Compound & Case & Functional & Remark & Result \\
\hline
reaction Ru(Me-amd)* → Ru* + Me-amd* on Al-terminated RuAl(100) & Me-amd: N,N'-dimethylacetamidinate & rev-vdW-DF2 & this method puts whole depositions too far uphill & reaction energy with each species adsorbed separately -0.82 eV \\
wurtzite CoO(0001) with 5.7 bridging OH per nm² (a model of native cobalt oxide) & reaction [C2H3O2]* + MoO2Cl2 → Cl* + [C2H3O2]MoO2Cl* at a full inhibitor layer of acetic acid (bound by AcOH + OH* → C2H3O2* + H2O; 5.7 per nm²), less one molecule per cell,, 1.40 nm² cell & r2SCAN+rVV10 & not checked against measurements & ΔE, separated reactants → adsorbed products -0.95 eV \\
the reaction Ir(EtCp)(CO)2* + O* → Ir(EtCp)(CO)* + CO2* on Ir(111) & - & RPBE//rev-vdW-DF2 & this method puts whole depositions too far uphill & reaction energy with each species adsorbed separately -0.82 eV \\
bare Mo(110) surface & reaction ZnEt2 → C4H9Zn* + H* (by C-H scission; ZnEt2 = diethylzinc) at a full inhibitor layer of (dimethylamino)trimethylsilane (bound by SiMe3(NMe2) → SiC5H14N* + ½ H2; 2.0 per nm²), 1.54 nm² cell & optB88-vdW//r2SCAN+rVV10 & not checked against measurements; other bonds change too; the inhibitors move aside, over an unknown barrier & ΔE, separated reactants → adsorbed products -2.34 eV \\
otherwise H-covered Si(001)-2×1 with unrebonded SB steps & reaction C2H2(g) → C2H2* (addition to dangling bonds; one C atom bonds to each site) at two neighbouring atoms of a step's edge (bare Si and bare Si), 4.73 nm² cell & RPBE//r2SCAN+rVV10 & not checked against measurements & energy of reaction, from isolated reactants to product -2.67 eV \\
the reaction CH3C(CH)O* → CH3CCH* + O* on Ni/Si-terminated NiSi(111) & - & RPBE//rev-vdW-DF2 & not checked against measurements & reaction energy with each species adsorbed separately -0.68 eV \\
a-SiO2 slab with 4.1 surface OH per nm² & reaction O-[C4H12NSi]* + Zr(NMe2)4 → O-Zr(NMe2)3* + [C4H12NSi]NMe2 (Zr(NMe2)4 = tetrakis(dimethylamido)zirconium) at a full inhibitor layer of bis(dimethylamino)dimethylsilane (bound by SiMe2(NMe2)2 + H* → SiC4H12N* + C2H7N; 2.1 per nm²), 1.45 nm² cell & optB88-vdW//r2SCAN+rVV10 & not checked against measurements; one patch of a glass that a learned potential made; the slab has a lower form & ΔE, separated reactants → adsorbed products -0.05 eV; overall reaction energy, separated reactants to separated products -0.32 eV \\
aminated m-HfO2(001) slab carrying bridge-bonded NH2 (3.8 nm⁻²) and bridge-bonded OH (3.8 nm⁻²) & reaction aniline → NHPh* + H* (by N-H scission), 1.06 nm² cell & rev-vdW-DF2//r2SCAN+rVV10 & not checked against measurements; the slab has a lower form & ΔE, separated reactants → adsorbed products -0.33 eV \\